Simulation summary

r²SCAN on r²SCAN+rVV10 geometries run on amorphous Si4O5N2, one H2O molecule (remark: not checked against measurements; a learned potential made the glass; for the intact gas, which may also react with the glass; in some cells a lower path may be missing, or the top is approximate, as no saddle converged) finished: median of ETS − E_gas for permeation over 5 cells (TS: highest point of the easiest path through the glass, gas: free-gas reference state) = 0.89 eV, median percolation barrier for diffusion through 5 glass cells, each measured from its deepest site = 1.32 eV
BEEF-vdW on rev-vdW-DF2 geometries run on bare rutile SnO2(110), ordered monolayer of the thiol C8H18S (R-SH → RS* + H*, R = octyl, H* on a surface anion), 4.66 × 10¹⁴ molecules/cm², 2 per cell (remark: this kind of calculation missed its lab check; sensitive to the slab's thickness; such changes were mostly too negative; the slab's gap closes, so charge may pass between its sides) finished: work function shift ΔΦ on coating (vacuum-level step, excluding band bending) = -2.48 eV
r²SCAN+rVV10 run on amorphous SiO2 with 4.1 OH per nm², reaction [CH3O3S]* + Mo(CO)6 → [CH3O3S]Mo(CO)5* + CO at a full inhibitor layer of methanesulfonic acid (bound by MeSO3H + OH* → CH3SO3* + H2O; 3.4 per nm²), less one molecule per cell,, 1.45 nm² cell (remark: not checked against measurements; one patch of a glass that a learned potential made; the slab has a lower form) finished: ΔETS (vs. separated reactants) = 0.75 eV, activation barrier from the adsorbed state = 1.64 eV, reaction energy to the adsorbed products, relative to the separated reactants = 0.38 eV, reaction energy from the separated reactants to the separated products = 0.56 eV
PBE0-D3(BJ)/SMD//B3LYP-D4 run on breaking of the Ge-Si bond in a cluster model of SiGe, Ge(GeH₃)₂(OH)-SiH₃, on reaction with HF₂⁻ in the aqueous phase, explicit solvation by 3 further H2O, 1 mol dm⁻³ etchant, associative mechanism as an alternative to the lowest route found (remark: this method missed its lab check; ωB97M-V's barriers for Ge and SiGe are far above those from measured etch rates) finished: maximum Gibbs energy rise from the reactants or any minimum to a later transition state at 25 °C = 152.7 kJ mol⁻¹
HSE06 run on 4H-SiC (P63mc), N on C's site next to interstitial H, 4H polytype, charge +1, spin 1/2, on the quasi-cubic site of C, about Cs symmetry, nucleus: Si with 4 C at 1.87 to 1.89 Å, 2.46 Å from the atom with the most spin (remark: this charge is never the stable one; the isotropic part lacks core polarization) finished: A_iso(²⁹Si) = -23.4 MHz, A_dip(²⁹Si) (A∥ = A_iso + 2A_dip) = -1.89 MHz
GGA-PBEsol run on manganese at the coincidence-lattice interface between Ru(0001) and the Si-terminated (111) face of cubic 3C-SiC, 0.76 nm² of interface per solute atom, surface cell ratio 4:3, relative rotation 30°, residual SiC strain 1.4% / 1.4% (remark: not checked against measurements; an idealized interface, with no sites tried inside the SiC) finished: E_seg,min (from a bulk Ru substitutional site, negative if bound) = -0.10 eV
HSE06 on r²SCAN+rVV10 geometries run on Y-doped monoclinic ZrO₂ (P21/c) with Y on 6.25% of cation sites and charge-compensating vacancies on 1.56% of O sites, in-plane lattice fixed to the polar phase's (001) plane at -3% biaxial strain, most stable orientation of this phase, one Zr₃₀Y₂O₆₃ special quasirandom structure (remark: not checked against measurements) finished: highest occupied electronic level measured from that of the polar Pca2_1 film, with energies lined up at the anions = -0.13 eV, anion-aligned conduction band edge, with the polar Pca21 film's conduction band edge as zero = 0.16 eV
HSE06 run on In_Se in free-standing monolayer 2H-MoSe₂ (remark: a lower bound, as the guest's own compounds aren't counted; not checked against measurements) finished: E_f(q = 0), Mo-rich, μ_In = μ(solid In) = 1.74 eV, E_f(q = 0), Se-rich, μ_In = μ(solid In) = 2.90 eV